DFT results

1. Ra2LaFeO6 (Fm-3m): r2SCAN+rVV10 (remark: not the ground state) maximum local spin moment 2.550 μB